Simulation summary

Task: estimate the r²SCAN+rVV10 result for a neutral missing sulfur atom (site 2 of 3) in Mo3WS3Te5 (space group Pm) (supercell of 24 atoms).
Answer: mean outward shift of the defect site's first shell of neighbours -0.072 Å and largest shift of a host atom 0.126 Å

Q: What does r²SCAN+D3(BJ) give for a substitutional arsenic impurity at the selenium site (next to 1 Mg and 3 Zn) in Mg3Cd2ZnSe6 (magnesium cadmium zinc selenide) (space group P3m1) (1/24 substitution)?
A: The net spin moment of the cell is 1 μB and the largest spin moment on one atom is 0.360 μB.

Task: estimate the SevenNet-l3i5 (machine-learned potential) result for Ta2RuSi2 (tantalum ruthenium silicide) (space group C2/m).
Answer: formation energy -0.60 eV/atom

Task: estimate the PET-OMat-S (machine-learned potential) result for a substitutional iridium impurity at the silicon site (site 1 of 3) in Mg9Si5 (magnesium silicide) (space group P63/m) (1/10 substitution).
Answer: substitution energy -0.32 eV

Task: estimate the DFT-PBEsol result for a neutral Ag-on-Pd antisite in Pd2AgSe4 (space group Fd-3m) (56-atom cell).
Answer: density of states within about 0.4 eV of the Fermi level 0.497 states/eV per atom

Q: What does DFT-PBEsol give for a substitutional indium impurity at the scandium site (next to 4 As and 2 S) in Sc4As3S (space group Cmmm) (1/16 substitution)?
A: The density of states within about 0.4 eV of the Fermi level is 0.291 states/eV per atom.

Task: estimate the DFT-PBEsol result for a (001)-oriented surface of Zn2ZrGe2 (zinc zirconium germanide) (space group Cmcm) (slab thickness = 5.7 Å).
Answer: surface energy 1.47 J/m2

Task: estimate the LAK result for GaAlInN3 (gallium aluminum indium nitride) (space group Cc).
Answer: onset of strong absorption (10 per μm) 3.616 eV, reflectance at 589 nm 17.51 %, refractive index at 589 nm 2.439, extinction coefficient at 589 nm 0.021, refractive index at 193 nm 2.610 and extinction coefficient at 193 nm 1.054

Task: estimate the PET-OMat-S (machine-learned potential) result for a neutral tellurium-on-hafnium antisite defect (3-fold site) in Hf3S4Te2 (space group P-3m1) (pure-element reservoirs, 36-atom supercell) (remark: doubtful: it includes the strain energy of another functional's geometry).
Answer: formation energy 4.23 eV

Q: What does mBEEF give for a (11-20)-oriented surface of BaBi2O6 (barium bismuth oxide) (space group P-31m) (slab thickness = 11.2 Å)?
A: The ionization energy is 7.47 eV.

Q: What does r²SCAN+D3(BJ) give for a substitutional sodium impurity at the strontium site in intermetallic LiSrBi (space group Pnma) (1/8 substitution)?
A: The substitution energy is 1.67 eV.

Q: What does MACE-MPA-0 (machine-learned potential) give for intermetallic Zr4CrZn3 (space group P4/mmm)?
A: The bulk modulus is 102 GPa.

Q: What does DFT-r2SCAN give for a substitutional osmium impurity at the iron site in intermetallic FePd5Au2 (space group I4/mmm) (1/4 substitution)?
A: The substitution energy is 2.04 eV.

Task: estimate the r²SCAN+rVV10 result for intermetallic CoCuSn4 (space group R-3m).
Answer: volume 20.3 Å³/atom

Q: What does DFT-PBEsol give for a substitutional beryllium impurity at the magnesium site (site 1 of 2) in Mg3Cd3Zn2S8 (magnesium cadmium zinc sulfide) (space group P-4) (1/6 substitution)?
A: The substitution energy is 0.92 eV.

Q: What does HISS give for the intermetallic TaRuRhGa(100) surface (space group I-4m2) (slab thickness = 6.2 Å)?
A: The density of states within about 0.2 eV of the Fermi level is 0.655 states/eV per atom.